DFT results

Compound; Symmetry; System; Method; Remark; Result; lab value
chalcopyrite ZnSnP2; I-42d; Bi substituting for Sn, 1 in 8; r2SCAN; doubtful; "net spin magnetic moment per cell 0.110 Bohr magnetons; maximum local spin moment 0.012 Bohr magnetons"; -
CdZn2Se3; P3m1; -; HSE06; -; "computed largest energy gap near the Fermi level 1.837 eV; computed gap between the highest occupied and lowest unoccupied levels 1.837 eV"; -
Ge2SiC (11-20) surface; P3m1; slab thickness = 8.8 Å; LDA; -; CBM depth below vacuum 4.44 eV; -
ordered Ga0.5Al0.5P; P-4m2; neutral Ga-on-P antisite defect (Ga_P), 32 atoms per supercell; PBE; -; "mean outward relaxation of the nearest neighbours around the defect 0.088 angstrom; maximum host-atom displacement Δr_max 0.133 angstrom"; -
Cd2ZnS2Se; Imm2; (100) surface, 8.1 Å film; PBEsol; -; "avg. NN distance r_NN 2.373 angstrom; separation of the film's two opposite outermost atomic planes 6.537 angstrom; shortest interatomic distance 2.248 angstrom"; -
ordered Zr0.5Ti0.5O2 (001) surface; P21; slab thickness = 10.3 Å; r2SCAN; -; "avg. NN distance r_NN 1.970 angstrom; separation of the film's two opposite outermost atomic planes 9.384 angstrom; shortest interatomic distance 1.887 angstrom"; -
Al3InN4; Pm-3m; -; WC; doubtful: it includes the strain energy of another functional's geometry; mixing enthalpy with respect to Fm-3m AlN and Fm-3m InN 253.6 meV atom⁻¹; -
BeCdHg2Zn4Se4Te4; Fmm2; -; PBEsol; -; formation energy from the elements -0.40 eV per atom; -
MgZnO2; P3m1; La substituting for Mg, 1 in 9; PBEsol; -; "computed largest energy gap near the Fermi level 1.578 eV; computed gap between the highest occupied and lowest unoccupied levels 0.000 eV"; Mg0.5Zn0.5O (alloy): band gap 4.5 eV (film, metastable solid solution)
HfSiO4 (hafnium silicate); Cmmm; (010) surface, slab thickness = 9.7 Å; LDA; -; CBM depth below vacuum 6.11 eV; -
NiCuZn2 (110) surface; Pmmm; slab thickness = 4.2 Å; r2SCAN; doubtful: it includes the strain energy of another functional's geometry; surface energy 1.36 J/m^2; -
CoNi2PdSi8; Pmm2; -; LAK; doubtful: it includes the strain energy of another functional's geometry; mixing enthalpy with respect to Pmmm CoNi3Si8 and Pmmm CoPd3Si8 13.81 meV atom⁻¹; -